At the r2SCAN level, the (10-11) face of yttrium nickel aluminum germanide YNiAl4Ge2 (R-3m) (a half layer of Y termination above Al) shows a tensile surface stress τ averaged over in-plane directions of 0.6 N/m.
At the r2SCAN level, a dilute Mg solute on Ag's site in silver subfluoride (Ag2F) (P-3m1) shows a solution energy E_sol at solute saturation of 3.35 eV and a volume change ΔV of 4.2 Å³ per solute atom.
At the HSE06 level, a Sn self-interstitial (Sn(i)) in zirconium tin fluoride ZrSnF6 (P2/c) (remark: further charges may be stable) shows a transition level ε(4+/2+) measured from the VBM of 1.28 eV, a transition level ε(4+/2+) measured down from the CBM of 3.75 eV, a transition level ε(2+/0) measured from the VBM of 3.00 eV, a transition level ε(2+/0) measured down from the CBM of 2.03 eV, a transition level ε(0/2-) measured from the VBM of 4.00 eV and a transition level ε(0/2-) measured down from the CBM of 1.03 eV.
According to r2SCAN+rVV10, the (20-1) face of Cu2(OH)3Cl (dicopper chloride trihydroxide) (P21/m) (2 O termination above H) has a surface relaxation Δz of the outer O atoms (relative to the slab center, outward positive) of -0.02 angstrom.
At the r2SCAN with HSE06 band edges level, an O vacancy (Vac(O)) in thortveitite-type zinc pyrovanadate (crystallographic site 2c, frac. coords. [0, 0, 0.5]) (remark: further charges may be stable; The perfect crystal gains by a distortion that a defect or a carrier set off in another calculation, so it is probably unstable at 0 K, and these numbers are for the undistorted form) shows a transition level ε(2+/+) measured from the VBM of 3.36 eV and a transition level ε(2+/+) measured down from the CBM of 0.22 eV.
According to r2SCAN+rVV10 with HSE06 band edges, Cl on O's site in Bi(HSeO3)(SeO3) (Cc) (site 4a at 0.24 0.23 0.13, in the growth that favours it most) has a defect formation energy at mid-gap of 1.64 eV.
At the r2SCAN with HSE06 band edges level, antisite As on the Se sublattice (AsSe) in AgAl3As2Se2 (P-4m2) (remark: further charges may be stable) shows a number of unpaired spins in charge state 0 of 1 and a number of unpaired spins in charge state -1 of 0.00.
According to r2SCAN, a (010)-oriented Tutton salt Tl2Zn(SO4)2·6H2O surface (O termination above H, from the bulk band edges) has a VBM depth below vacuum of 6.82 eV.
According to r2SCAN, a (10-11)-oriented Y10Ge3Sb3 surface (P-62m) (a half layer of YGe termination above Y) has a surface relaxation Δz of the outer Ge atoms (relative to the slab center, outward positive) of -0.21 angstrom and a surface relaxation Δz of the outer Y atoms (relative to the slab center, outward positive) of -0.37 angstrom.
At the HSE06 level, Sc on Hf's site next to Sr on Hf's site in HfZrO4 (Pc) (an ordered alloy) (remark: the host may rearrange around Sc_Hf–Sr_Hf(+2); the host may rearrange around Sr_Hf(+2)) shows an E_bind (> 0 is attractive) for Sc(Hf)× + Sr(Hf)•• → (Sc(Hf)-Sr(Hf))•• of 0.49 eV.
According to r2SCAN+rVV10 with HSE06 band edges, antisite Sr on the Au sublattice (SrAu) in strontium gold sulfide SrAu2S2 (I41/amd) has a transition level ε(+/0) measured from the VBM of 1.77 eV, a transition level ε(+/0) measured down from the CBM of 0.66 eV, a transition level ε(0/-) measured from the VBM of 2.24 eV and a transition level ε(0/-) measured down from the CBM of 0.19 eV.
According to r2SCAN, the (001) face of palladium sulfide Pd3S (Cmcm) (a half layer of Pd termination above Pd2S) has a vacuum work function of 4.67 eV.